First-principles data

formula	case	theory	remark	result
Hf₀.₅Zr₀.₅O₂ (polar orthorhombic Pca2₁) doped with Ca on 3.12% of the cation sublattice and charge-balanced by vacancies on 1.56% of O sites	in-plane cell vectors of the polar phase's (001) plane scaled by -1% biaxial strain, own orientation of lowest energy, one special quasi-random Zr₁₆Hf₁₅CaO₆₃ cell	r2SCAN+rVV10	-	effective coordination number of Ca 5.9; mean bond length of Ca 2.287 Å; effective coordination number of Hf 6.7; mean bond length of Hf 2.121 Å; effective coordination number of Zr 6.7; mean bond length of Zr 2.135 Å
HF₂⁻-induced splitting of In(OH)₂(H₂O)-NHIn(OH)₂(H₂O) (InN model cluster) at its In–N bond under aqueous conditions	3 additional explicit water molecules, 1 M etchant, pathway in which the metal first binds the incoming group	ωB97M-V/C-PCM//B3LYP-D4	this method missed its lab check; the change with temperature is unreliable; the metal has fewer neighbors than in many solids, so may react far more easily than its film; the metal may hold too few waters; ωB97M-V's barriers on metals are below measured ones; forms with a further bridge, which can be much lower, were left out	log10 of the Eyring rate per bond in s⁻¹ (80 °C, 1 mol/L of etchant) 1.3
substitutional N at the O site in amorphous Ga₂O₃	3-fold O site, pre-defect bonds to Ga of 1.84/1.84/1.91 Å	HISS	a learned potential made the glass; not checked against measurements, and a related check on crystals missed; a single hole may be bound too weakly; one site in one model; may include the glass's own relaxation	transition level below conduction band (+1/0) 3.07 eV; transition level below conduction band (0/-1) 1.96 eV; transition level above valence band (+1/0) 1.61 eV; transition level above valence band (0/-1) 2.72 eV
a-InGaZnO₄ (cooling rate 3 K/ps)	O atom (bonded to 1 In, 1 Ga and 2 Zn; 3.02 Å from the defect) at an O vacancy holding one H (charge -1; as H on metal; the missing O was bonded to 1 In and 2 Ga; nearest metals Ga at 1.6 Å, In at 1.6 Å, Ga at 2.2 Å, In at 3.1 Å and Ga at 3.6 Å)	r²SCAN	such values missed their lab check; a learned potential made the glass; metals trap two of the electrons, and in HSE06 such forms are almost never as stable as charge +1	quadrupole coupling C_Q of ¹⁷O 3.50 MHz; field-gradient asymmetry η 0.68